First-principles data

We ran PET-OMat-S (machine-learned potential) on Zn2GeSiAs4 [I-42m, tetragonal] (remark: without LO-TO splitting) and found that its top zone-centre optical mode is 376 cm-1. When SnPtGe [F-43m] (on the lattice of SnCoGe) is calculated with r2SCAN, the density of states within about 0.2 eV of the Fermi energy is 0.315 states/eV per atom, the avg. Fermi velocity vF is 7.520 10⁵ m/s, the polarization-averaged intraband plasma energy is 5.682 eV and the direction-averaged resistivity scaling figure of merit (ρ0λ) is 14.01 10⁻¹⁶ Ω m². We ran PBEsol on NaCaAt3 [P6_3/mmc, hexagonal] (3 GPa) and found that its lowest zone-center optical phonon frequency (negative if imaginary) is -73.01 cm-1, its average ε∞ is 5.024, its n_avg (long-wavelength limit, mean over directions) is 2.241 and its ne − no is -0.105. We ran r2SCAN on RbKHgO2 [I4mm, tetragonal] and found that its lowest zone-center optical phonon frequency (negative if imaginary) is 63.92 cm-1, its mean κ_lat (T = 300 K) is 1.823 W/m-K, its κL (⊥ c, 300 K) is 1.611 W/m-K, its phonon thermal conductivity along the c-axis at 300 K is 2.248 W/m-K and its isotropic average of the lattice thermal conductivity tensor at 300 K in the absence of isotopic disorder is 1.829 W/m-K.